Computed values

Within r2SCAN, BiSb2As5Te6 in Pm is found to have a ΔE$_{mix}$ vs. Pm Bi$_3$As$_5$Te$_6$ and Pm Sb$_3$As$_5$Te$_6$ of 5.513 meV atom⁻¹.